Calculated properties

When H4Si4B2O9 (space group P1) is calculated with PBE, the density is 0.91 g/cm³, the energy above competing phases is 57 meV/atom and the cohesive energy is 5.50 eV/atom.
We ran r²SCAN on GdNi2Al3 (space group P6/mmm) and found that its density is 6.21 g/cm³, its energy above competing phases is -9 meV/atom, its cohesive energy is 4.67 eV/atom and its states at Fermi level is 0.34 per eV per atom.
When CaAuSn (space group Imm2) is calculated with PBE, the density is 8.01 g/cm³, the energy above competing phases is 8 meV/atom, the cohesive energy is 3.44 eV/atom and the states at Fermi level is 0.37 per eV per atom.
When Sc7Cl12 (space group R3) is calculated with r²SCAN, the density is 2.82 g/cm³, the energy above competing phases is 14 meV/atom and the cohesive energy is 4.40 eV/atom.
We ran PBE on calcite-type TiBO3 (space group R-3c) and found that its density is 3.71 g/cm³, its energy above competing phases is 85 meV/atom, its cohesive energy is 6.76 eV/atom and its states at Fermi level is 0.66 per eV per atom.
When Cs2RbCl3 (space group Immm) is calculated with r2SCAN+rVV10, the density is 3.22 g/cm³, the energy above competing phases is 33 meV/atom and the cohesive energy is 3.34 eV/atom.
When MgCdSn (space group F-43m) is calculated with r²SCAN, the density is 5.61 g/cm³, the energy above competing phases is 84 meV/atom, the cohesive energy is 2.06 eV/atom and the states at Fermi level is 0.22 per eV per atom.
We ran r²SCAN on rhombohedral silver antimony telluride and found that its density is 7.10 g/cm³ and its states at Fermi level is 0.225 per eV per atom. In the lab, AgSbTe2 (Fm-3m) shows a density of 7.12 g/cm³ (X-ray density).